Computed values

DFT-r2SCAN gives a strontium–strontium defect pair (Sr_Hf–Sr_Hf) in ordered Hf0.5Zr0.5O2 (Pc) (polar orthorhombic phase, alternating Hf/Zr (001) layers, charge state -2) (remark: such values missed their lab check) an initial-state O 1s binding-energy shift from the perfect crystal (one atom 1.5 Å from the defect's centre) of 2.38 eV, an initial-state O 1s binding-energy shift from the perfect crystal (one atom 2.0 Å from the defect's centre) of -0.61 eV, an initial-state O 1s binding-energy shift from the perfect crystal (one atom 2.3 Å from the defect's centre) of -0.79 eV, an initial-state O 1s binding-energy shift from the perfect crystal (one atom 2.7 Å from the defect's centre) of 2.36 eV, an initial-state O 1s binding-energy shift from the perfect crystal (one atom 2.8 Å from the defect's centre) of -0.69 eV and an initial-state O 1s binding-energy shift from the perfect crystal (one atom 2.9 Å from the defect's centre) of -0.66 eV.
DFT-r2SCAN predicts that a vacancy–indium defect pair (v_O–In_Hf) in m-HfO2 (charge state -3, at the O site coordinated by 3 Hf at 2.04–2.14 Å) (remark: such values missed their lab check) has an initial-state O 1s binding-energy shift from the perfect crystal (mean over 2 atoms 3.2 Å from the defect's centre, the highest in value of 3 sorts there) of -0.43 eV, an initial-state O 1s binding-energy shift from the perfect crystal (one atom 3.3 Å from the defect's centre) of -1.23 eV, an initial-state O 1s binding-energy shift from the perfect crystal (one atom 3.4 Å from the defect's centre) of -0.24 eV and an initial-state O 1s binding-energy shift from the perfect crystal (one atom 3.6 Å from the defect's centre) of -0.47 eV.
DFT-r2SCAN gives C on Al's site next to Zr on Al's site in alpha-Al2O3 (R-3c) (charge +2) (remark: such values missed their lab check) an initial-state O 1s binding-energy shift from the perfect crystal (mean over 3 atoms 1.8 Å from the defect's centre) of 0.16 eV, an initial-state O 1s binding-energy shift from the perfect crystal (mean over 3 atoms 2.1 Å from the defect's centre) of 3.25 eV, an initial-state O 1s binding-energy shift from the perfect crystal (mean over 3 atoms 3.3 Å from the defect's centre) of 0.56 eV, an initial-state O 1s binding-energy shift from the perfect crystal (mean over 3 atoms 4.2 Å from the defect's centre) of 0.80 eV and an initial-state O 1s binding-energy shift from the perfect crystal (mean over 2 atoms 4.3 Å from the defect's centre) of 0.95 eV.
DFT-r2SCAN predicts that Ca on Ga's site next to interstitial H in beta-Ga2O3 (C2/m) (charge 0, on the Ga site with 6 O at 1.94 to 2.07 Å) (remark: such values missed their lab check) has an initial-state O 1s binding-energy shift from the perfect crystal (mean over 2 atoms 3.1 Å from the defect's centre, the higher in value of 2 sorts there) of 0.44 eV, an initial-state O 1s binding-energy shift from the perfect crystal (one atom 3.4 Å from the defect's centre) of 0.20 eV, an initial-state O 1s binding-energy shift from the perfect crystal (one atom 3.5 Å from the defect's centre) of 0.04 eV and an initial-state O 1s binding-energy shift from the perfect crystal (one atom 3.8 Å from the defect's centre) of -0.52 eV.
DFT-r2SCAN predicts that a hafnium–chlorine defect pair (Hf_Zr–Cl_O) in monoclinic ZrO2 (charge state +1, at the O site coordinated by 3 Zr at 2.05–2.16 Å) (remark: such values missed their lab check) has an initial-state O 1s binding-energy shift from the perfect crystal (one atom 3.4 Å from the defect's centre, the lower in value of 2 sorts there) of 0.11 eV, an initial-state O 1s binding-energy shift from the perfect crystal (one atom 3.4 Å from the defect's centre, the higher in value of 2 sorts there) of 0.21 eV, an initial-state O 1s binding-energy shift from the perfect crystal (one atom 3.5 Å from the defect's centre) of 0.17 eV, an initial-state O 1s binding-energy shift from the perfect crystal (one atom 3.8 Å from the defect's centre, the lower in value of 2 sorts there) of 0.10 eV, an initial-state O 1s binding-energy shift from the perfect crystal (one atom 3.8 Å from the defect's centre, the higher in value of 2 sorts there) of 0.21 eV and an initial-state O 1s binding-energy shift from the perfect crystal (one atom 4.9 Å from the defect's centre) of 0.32 eV.